| Formula | System | Method | Remark | Harmonic vibrational frequency (intensity-weighted average) [1/cm] |
|---|---|---|---|---|
| amorphous SiO2 with 4.1 OH per nm² | band of the rock of CH3 bonded to N (mixed with the rock of CH3 bonded to C; the higher in wavenumber of 2 such; 3 modes per cell) at the reacting site before the step O-H* + O-Hf(NEtMe)3* → (O)2Hf(NEtMe)2* + HNEtMe (earlier: Hf(NEtMe)4 binds at O-H and loses NEtMe as HNEtMe), 1.5 nm² cell | r2SCAN+rVV10 | such values missed their lab check in r2SCAN+rVV10; one small patch, and a learned potential made the glass | 1241 |